Computed values

Ta3NbW (C2/m); DFT (r2SCAN); net spin moment 0.00 μ_B/atom
MoMn2B4 (Immm); DFT (r2SCAN); net spin moment 0.61 μ_B/atom
Mg2RhGe (P63/mmc); r2SCAN+rVV10; net spin moment 0.00 μ_B/atom
Zn3SeS2 (Cc); r2SCAN+rVV10; net spin moment 0.00 μ_B/atom